DFT results

Formula & Symmetry & Theory & Average distance from the Na site to the atoms in its nearest-neighbour shell [Å] \\
\hline
monoclinic HfNa$_2$BaSe$_3$S & Cm & PBEsol & 3.013 \\
monoclinic PdKNa$_2$Cl$_5$F & Cm & r2SCAN & 2.289 \\